Calculated properties

hexagonal In3RuLa2 [P63/mmc] was studied in r²SCAN, where its electric field gradient (EFG) V_zz at lanthanum nuclei equals 8.63 ×10²¹ V/m², its lanthanum electric field gradient (EFG) asymmetry parameter equals 0.00, its absolute value of the nuclear quadrupole coupling constant of lanthanum equals 43.0 MHz, its highest zero-field quadrupole resonance frequency of the La nuclei equals 9.21 MHz, its electric field gradient (EFG) V_zz at ruthenium nuclei equals 4.28 ×10²¹ V/m² and its ruthenium electric field gradient (EFG) asymmetry parameter equals 0.00.